Q: What does DFT (r2SCAN) give for CrNbN (space group P4/nmm)?
A: The largest site-resolved magnetic moment is 1.33 μ_B, the magnetic polarization J is 0.00 T, the abs((N_↑ − N_↓)/(N_↑ + N_↓)) at EF is 0.00 % and the min(E_non-FM) − EFM is -50 meV per magnetic atom.

Task: estimate the DFT (r2SCAN) result for Y2NiRu (space group Fm-3m) (remark: the magnetic order is undecided).
Answer: largest site-resolved magnetic moment 0.51 μ_B, magnetic polarization J 0.06 T, abs((N_↑ − N_↓)/(N_↑ + N_↓)) at EF 5 % and min(E_non-FM) − EFM 3 meV per magnetic atom

Task: estimate the DFT (r2SCAN) result for Ba3AlO5 (space group I4/mcm).
Answer: largest site-resolved magnetic moment 0.43 μ_B, magnetic polarization J 0.08 T and abs((N_↑ − N_↓)/(N_↑ + N_↓)) at EF 100 %

Task: estimate the r2SCAN+rVV10 result for TcAs23Te24Se24 (space group P1).
Answer: largest site-resolved magnetic moment 1.34 μ_B, magnetic polarization J 0.00 T and min(E_non-FM) − EFM -3 meV per magnetic atom

Task: estimate the DFT (r2SCAN) result for Ni33O32 (space group P-42m).
Answer: largest site-resolved magnetic moment 1.58 μ_B, magnetic polarization J 0.00 T and min(E_non-FM) − EFM -138 meV per magnetic atom

Task: estimate the DFT (r2SCAN) result for Er3Co2Ge3 (space group Cmcm) (remark: 4f moments left out).
Answer: largest site-resolved magnetic moment 1.23 μ_B, magnetic polarization J 0.00 T, abs((N_↑ − N_↓)/(N_↑ + N_↓)) at EF 0.00 % and min(E_non-FM) − EFM -6 meV per magnetic atom

Task: estimate the DFT (r2SCAN) result for LiTi3O4 (space group C2/m) (remark: the magnetic order is undecided).
Answer: largest site-resolved magnetic moment 0.25 μ_B, magnetic polarization J 0.00 T, abs((N_↑ − N_↓)/(N_↑ + N_↓)) at EF 0.00 % and min(E_non-FM) − EFM -1 meV per magnetic atom

Q: What does DFT (r2SCAN) give for inverse Heusler Mn2CoSi?
A: The largest site-resolved magnetic moment is 3.08 μ_B, the magnetic polarization J is 0.78 T and the abs((N_↑ − N_↓)/(N_↑ + N_↓)) at EF is 100 %.

Q: What does DFT (r2SCAN) give for CuPt2O3 (space group Ama2)?
A: The largest site-resolved magnetic moment is 0.58 μ_B, the magnetic polarization J is 0.00 T and the min(E_non-FM) − EFM is -16 meV per magnetic atom.

Task: estimate the r2SCAN+rVV10 result for Bi7RuO8(NO3)8 (space group P2).
Answer: largest site-resolved magnetic moment 1.75 μ_B, magnetic polarization J 0.00 T and min(E_non-FM) − EFM -2 meV per magnetic atom

Task: estimate the DFT (PBEsol) result for LiMg4PdF12 (space group P21212) (remark: the magnetic order is undecided).
Answer: largest site-resolved magnetic moment 0.59 μ_B, magnetic polarization J 0.06 T and min(E_non-FM) − EFM 0.0 meV per magnetic atom

Q: What does r2SCAN+U give for Al3MoO6 (space group R-3)?
A: The largest site-resolved magnetic moment is 1.58 μ_B, the magnetic polarization J is 0.00 T and the min(E_non-FM) − EFM is -679 meV per magnetic atom.

Q: What does DFT (r2SCAN) give for NiRu15Si16 (space group Fm-3m)?
A: The largest site-resolved magnetic moment is 0.49 μ_B, the magnetic polarization J is 0.00 T, the abs((N_↑ − N_↓)/(N_↑ + N_↓)) at EF is 0.00 % and the min(E_non-FM) − EFM is -20 meV per magnetic atom.

Q: What does DFT (r2SCAN) give for Co5Ni3Pt7 (space group Cmmm) (remark: the magnetic order is undecided)?
A: The largest site-resolved magnetic moment is 2.21 μ_B, the magnetic polarization J is 0.90 T, the abs((N_↑ − N_↓)/(N_↑ + N_↓)) at EF is 63 % and the min(E_non-FM) − EFM is 1 meV per magnetic atom.

Q: What does r2SCAN+rVV10 give for Cs4AsO3 (space group P-3m1) (remark: the magnetic order is undecided)?
A: The largest site-resolved magnetic moment is 0.01 μ_B, the magnetic polarization J is 0.02 T and the abs((N_↑ − N_↓)/(N_↑ + N_↓)) at EF is 63 %.

Q: What does DFT (r2SCAN) give for Mo11N16 (space group R-3m) (remark: the magnetic order is undecided)?
A: The largest site-resolved magnetic moment is 0.41 μ_B, the magnetic polarization J is 0.00 T, the abs((N_↑ − N_↓)/(N_↑ + N_↓)) at EF is 0.00 % and the min(E_non-FM) − EFM is -3 meV per magnetic atom.

Task: estimate the DFT (r2SCAN) result for La9O9(O3)(O2)4 (space group Cm) (remark: the magnetic order is undecided).
Answer: largest site-resolved magnetic moment 0.28 μ_B, magnetic polarization J 0.03 T and min(E_non-FM) − EFM 0.0 meV per magnetic atom

Task: estimate the r2SCAN+rVV10 result for Co5Ge2Bi (space group P63/mmc) (remark: the magnetic order is undecided).
Answer: largest site-resolved magnetic moment 1.66 μ_B, magnetic polarization J 0.66 T, abs((N_↑ − N_↓)/(N_↑ + N_↓)) at EF 52 % and min(E_non-FM) − EFM 1 meV per magnetic atom

Q: What does r2SCAN+U give for Gd2FeSbO7 (space group Imma) (remark: the magnetic order is undecided)?
A: The largest site-resolved magnetic moment is 6.85 μ_B, the magnetic polarization J is 0.00 T and the min(E_non-FM) − EFM is -21 meV per magnetic atom.

Q: What does DFT (r2SCAN) give for Mn3AlC (space group Pnma)?
A: The largest site-resolved magnetic moment is 2.69 μ_B, the magnetic polarization J is 1.61 T, the abs((N_↑ − N_↓)/(N_↑ + N_↓)) at EF is 43 % and the min(E_non-FM) − EFM is 56 meV per magnetic atom.
Experimentally, Mn3AlC (cubic perovskite, Pm-3m) has a saturation moment per atom of 0.75 μB. Experimentally, Mn3AlC (perovskite type, Pm-3m) has an ordered moment of 1.25 μB (for Mn).

Task: estimate the DFT (r2SCAN) result for TiFeCo2Sb2 (space group P-4m2).
Answer: largest site-resolved magnetic moment 3.20 μ_B, magnetic polarization J 0.47 T, abs((N_↑ − N_↓)/(N_↑ + N_↓)) at EF 100 % and min(E_non-FM) − EFM 17 meV per magnetic atom

Task: estimate the r2SCAN+U result for AcFeO3 (space group R-3c).
Answer: largest site-resolved magnetic moment 3.92 μ_B, magnetic polarization J 0.00 T and min(E_non-FM) − EFM -272 meV per magnetic atom

Q: What does DFT (r2SCAN) give for fresnoite-type Rb2V3O8 (remark: the magnetic order is undecided)?
A: The largest site-resolved magnetic moment is 0.61 μ_B, the magnetic polarization J is 0.05 T and the min(E_non-FM) − EFM is 0.0 meV per magnetic atom.

Task: estimate the DFT (r2SCAN) result for Zr3AgHg2 (space group Cmmm).
Answer: largest site-resolved magnetic moment 0.48 μ_B, magnetic polarization J 0.00 T, abs((N_↑ − N_↓)/(N_↑ + N_↓)) at EF 0.00 % and min(E_non-FM) − EFM -9 meV per magnetic atom